Simulation summary

| compound | case | functional | remark | intrinsic coercive field from max. dE/dP along the path, forward switching [MV/cm] | homogeneous-switching coercive field from the path's steepest slope, backward [MV/cm] |
|---|---|---|---|---|---|
| polar Pca2₁ phase of ZrO2 with 6.25 cat.% In and 6.25 cat.% Nb | σ = 0, one Zr28In2Nb2O64 SQS supercell, coherent polarization reversal with polar/spacer layer exchange | GGA-PBEsol | the same calculation in r2SCAN+rVV10 missed its lab check; another path to the same state is lower; real films switch at far lower fields | 13.5 | 12.9 |
| Ga-doped polar orthorhombic Hf0.5Zr0.5O2 (Pca2₁) with Ga on 6.25% of cation sites and charge-compensating vacancies on 1.56% of O sites | uniform switching with polar-spacer interchange, (111) film, ε_biax = -1%, one quasirandom Hf15Zr15Ga2O63 cell | GGA-PBEsol | the same calculation in r2SCAN+rVV10 missed its lab check; real films switch at far lower fields | 6.2 | 5.8 |
| polar orthorhombic (Pca21) ZrO2 with Yb on 6.25% of the cation sites and compensating vacancies on 1.56% of the O sites | stress-free, one quasi-random Zr30Yb2O63 cell, uniform polarization reversal with oxygen crossing the cation planes, through Pbcm | r2SCAN+rVV10 | this method missed its lab check; real films switch at far lower fields | 15.3 | 14.1 |
| magnesium-doped wurtzite ZnO (16.7% of cation sites) | (0001) thin film, in-plane biaxial strain -2%, one Zn40Mg8O48 quasirandom supercell, homogeneous ferroelectric switching along the path through the planar h-BN-like configuration | GGA-PBEsol | the same calculation in r2SCAN+rVV10 missed its lab check; real films switch at far lower fields | 38.3 | 37.9 |
| polar Pca2₁ phase of HfO2 with 12.5 cat.% Gd and 12.5 cat.% Nb | σ = 0, one Hf24Gd4Nb4O64 SQS supercell, coherent polarization reversal with polar/spacer layer exchange | r2SCAN+rVV10 | this method missed its lab check; real films switch at far lower fields | 9.2 | 13.1 |
| polar orthorhombic (Pca21) HfO2 with Ce on 6.25% of the cation sites | (111) film at +1% biaxial strain, one quasi-random Hf30Ce2O64 cell, uniform polarization reversal with the polar and spacer layers swapping roles | GGA-PBEsol | the same calculation in r2SCAN+rVV10 missed its lab check; another path to the same state is lower; real films switch at far lower fields | 14.6 | 14.6 |
| wurtzite GaN with B on 4.17% of the cation sites | (0001) film at +1% biaxial strain, one quasi-random Ga46B2N48 cell, uniform polarization reversal through the layered hexagonal structure | GGA-PBEsol | the same calculation in r2SCAN+rVV10 missed its lab check; real films switch at far lower fields | 39.2 | 39.2 |
| wurtzite Al0.75Sc0.25N with La on 16.7% of the cation sites | (0001) film at +1% biaxial strain, one quasi-random Al28Sc12La8N48 cell, uniform polarization reversal through the layered hexagonal structure | r²SCAN | the same calculation in r2SCAN+rVV10 missed its lab check; real films switch at far lower fields | 24.3 | 26.2 |
| dysprosium-doped wurtzite GaN (8.33% of cation sites) | zero pressure, single Ga44Dy4N48 SQS realization, uniform (no nucleation or domain walls) switching through the layered hexagonal structure | DFT-LDA | the same calculation in r2SCAN+rVV10 missed its lab check; real films switch at far lower fields | 36.2 | 36.3 |
| Yb-doped polar orthorhombic HfO2 (Pca2₁) with Yb on 12.5% of cation sites and charge-compensating vacancies on 3.12% of O sites | 0 GPa, one Hf28Yb4O62 quasirandom supercell, spatially uniform +P to −P switching, cross-plane oxygen motion through Pbcm | GGA-PBEsol | the same calculation in r2SCAN+rVV10 missed its lab check; real films switch at far lower fields | 26.2 | 29.6 |
| AlN (wurtzite), Be content 16.7% and Hf content 16.7% of cation sites | zero pressure, single Al32Be8Hf8N48 SQS realization, uniform (no nucleation or domain walls) switching through the layered hexagonal structure | r2SCAN+rVV10 | this method missed its lab check; real films switch at far lower fields | 18.6 | 18.0 |
| Ge-doped polar orthorhombic (Pca2_1) Hf0.5Zr0.5O2 with Ge on 6.25% of the cation sites and uncompensated vacancies on 3.12% of the O sites | 0 GPa, one Hf15Zr15Ge2O62 quasirandom supercell, spatially uniform +P to −P switching, cross-plane oxygen motion through Pbcm | GGA-PBEsol | the same calculation in r2SCAN+rVV10 missed its lab check; real films switch at far lower fields | 16.2 | 16.1 |
| polar orthorhombic (Pca21) HfO2 with Ta on 12.5% of the cation sites and N on 6.25% of the anion sites | stress-free, one quasi-random Hf28Ta4O60N4 cell, uniform polarization reversal with oxygen crossing the cation planes, through Pbcm | DFT-LDA | the same calculation in r2SCAN+rVV10 missed its lab check; real films switch at far lower fields | 18.6 | 19.0 |
| Y-doped polar orthorhombic Hf0.5Zr0.5O2 (Pca2₁) with Y on 6.25% of cation sites and charge-compensating vacancies on 1.56% of O sites | (111) thin film, in-plane biaxial strain +3%, one Hf15Zr15Y2O63 quasirandom supercell, homogeneous ferroelectric switching along the Pbcm path in which O²⁻ penetrates the cation planes | DFT-LDA | the same calculation in r2SCAN+rVV10 missed its lab check; real films switch at far lower fields | 20.9 | 19.2 |
| wurtzite GaN with Gd on 16.7% of the cation sites | (0001) film at -1% biaxial strain, one quasi-random Ga40Gd8N48 cell, uniform polarization reversal through the layered hexagonal structure | r²SCAN | the same calculation in r2SCAN+rVV10 missed its lab check; real films switch at far lower fields | 40.7 | 39.3 |
| Pca2_1 HfO2:Zr (75% of cation sites) with the dopants placed in successive adjacent cation planes perpendicular to the polar phase's c axis | Zr24Hf8O64 cell at zero stress, coherent polarization reversal along the Pbcm pathway, O ions moving across the cation planes | GGA-PBEsol | the same calculation in r2SCAN+rVV10 missed its lab check; real films switch at far lower fields | 15.3 | 15.2 |
| magnesium-doped wurtzite ZnO (50% of cation sites) | (0001) thin film, in-plane biaxial strain +3%, one Zn24Mg24O48 quasirandom supercell, homogeneous ferroelectric switching along the path through the planar h-BN-like configuration | GGA-PBEsol | the same calculation in r2SCAN+rVV10 missed its lab check; real films switch at far lower fields | 5.7 | 5.7 |
| polar orthorhombic (Pca21) ZrO2 with In on 12.5% of the cation sites and Ta on 12.5% of the cation sites | stress-free, one quasi-random Zr24In4Ta4O64 cell, uniform polarization reversal with the polar and spacer layers swapping roles | GGA-PBEsol | the same calculation in r2SCAN+rVV10 missed its lab check; another path to the same state is lower; real films switch at far lower fields | 10.6 | 10.6 |
| Sr-doped polar orthorhombic ZrO2 (Pca2₁) with Sr on 3.12% of cation sites and charge-compensating vacancies on 1.56% of O sites | (001) thin film, in-plane biaxial strain +3%, one Zr31SrO63 quasirandom supercell, homogeneous ferroelectric switching along the Pbcm path in which O²⁻ penetrates the cation planes | GGA-PBEsol | the same calculation in r2SCAN+rVV10 missed its lab check; real films switch at far lower fields | 14.1 | 14.2 |
| ZrO2:(La,F) in the polar Pca2₁ phase, 3.12% cation-site La and 1.56% anion-site F | fully relaxed, one Zr31LaO63F SQS, uniform switching through the tetragonal P4_2/nmc structure | DFT-LDA | the same calculation in r2SCAN+rVV10 missed its lab check; real films switch at far lower fields | 9.6 | 9.9 |
| wurtzite GaN with Zn on 16.7% of the cation sites and Ta on 8.33% of the cation sites | stress-free, one quasi-random Ga36Zn8Ta4N48 cell, uniform polarization reversal through the layered hexagonal structure | DFT-LDA | the same calculation in r2SCAN+rVV10 missed its lab check; real films switch at far lower fields | 33.6 | 32.4 |
| Ca-doped polar orthorhombic ZrO2 (Pca2₁) with Ca on 3.12% of cation sites and charge-compensating vacancies on 1.56% of O sites | uniform switching with polar-spacer interchange, (111) film, ε_biax = +1%, one quasirandom Zr31CaO63 cell | GGA-PBEsol | the same calculation in r2SCAN+rVV10 missed its lab check; real films switch at far lower fields | 7.3 | 7.2 |
| Al-doped polar orthorhombic Hf0.5Zr0.5O2 (Pca2₁) with Al on 6.25% of cation sites and charge-compensating vacancies on 1.56% of O sites | (001) thin film, in-plane biaxial strain 0%, one Hf15Zr15Al2O63 quasirandom supercell, homogeneous ferroelectric switching along the Pbcm path in which O²⁻ penetrates the cation planes | GGA-PBEsol | the same calculation in r2SCAN+rVV10 missed its lab check; real films switch at far lower fields | 17.8 | 14.9 |
| Mg-doped polar orthorhombic HfO2 (Pca2₁) with Mg on 3.12% of cation sites and charge-compensating vacancies on 1.56% of O sites | (001) thin film, in-plane biaxial strain -3%, one Hf31MgO63 quasirandom supercell, homogeneous ferroelectric switching along the Pbcm path in which O²⁻ penetrates the cation planes | GGA-PBEsol | the same calculation in r2SCAN+rVV10 missed its lab check; real films switch at far lower fields | 20.7 | 19.8 |
| polar orthorhombic (Pca21) ZrO2 with Y on 6.25% of the cation sites and compensating vacancies on 1.56% of the O sites | (001) film at +2% biaxial strain, one quasi-random Zr30Y2O63 cell, uniform polarization reversal with oxygen crossing the cation planes, through Pbcm | DFT-LDA | the same calculation in r2SCAN+rVV10 missed its lab check; real films switch at far lower fields | 14.7 | 13.9 |
| wurtzite AlN in which Be replaces 6.25% of the cations and 2.08% of the N sites are left vacant for charge compensation | zero pressure, single Al45Be3N47 SQS realization, uniform (no nucleation or domain walls) switching through the layered hexagonal structure | r²SCAN | the same calculation in r2SCAN+rVV10 missed its lab check; real films switch at far lower fields | 28.5 | 28.4 |
| polar orthorhombic (Pca21) HfO2 | (101) film at -2% biaxial strain, uniform polarization reversal with the polar and spacer layers swapping roles | r²SCAN | the same calculation in r2SCAN+rVV10 missed its lab check; real films switch at far lower fields | 9.7 | 9.7 |
| polar orthorhombic (Pca2_1) Hf0.5Zr0.5O2, La on 3.12% of cation sites, Al on 3.12% of cation sites, compensating O vacancies on 1.56% of O sites | 0 GPa, one Hf15Zr15LaAlO63 quasirandom supercell, spatially uniform +P to −P switching, cross-plane oxygen motion through Pbcm | r²SCAN | the same calculation in r2SCAN+rVV10 missed its lab check; real films switch at far lower fields | 18.3 | 15.4 |
| B4 GaN with 2.08% cation deficiency and 2.08% nitrogen deficiency in the form of charge-compensating vacancies | Ga47N47 cell at zero stress, uniform ferroelectric switching through the h-BN-like structure | GGA-PBEsol | the same calculation in r2SCAN+rVV10 missed its lab check; real films switch at far lower fields | 38.4 | 38.5 |
| yttrium-doped wurtzite GaN (8.33% of cation sites) | (0001) thin film, in-plane biaxial strain +3%, one Ga44Y4N48 quasirandom supercell, homogeneous ferroelectric switching along the path through the planar h-BN-like configuration | DFT-LDA | the same calculation in r2SCAN+rVV10 missed its lab check; real films switch at far lower fields | 30.8 | 30.8 |
| GaN (wurtzite), Zn content 4.17% and Zr content 4.17% of cation sites | zero pressure, single Ga44Zn2Zr2N48 SQS realization, uniform (no nucleation or domain walls) switching through the layered hexagonal structure | r2SCAN+rVV10 | this method missed its lab check; real films switch at far lower fields | 35.9 | 35.3 |
| polar orthorhombic (Pca21) HfO2 with Gd on 6.25% of the cation sites and Ta on 6.25% of the cation sites | stress-free, one quasi-random Hf28Gd2Ta2O64 cell, uniform polarization reversal with oxygen crossing the cation planes, through Pbcm | DFT-LDA | the same calculation in r2SCAN+rVV10 missed its lab check; real films switch at far lower fields | 18.6 | 18.5 |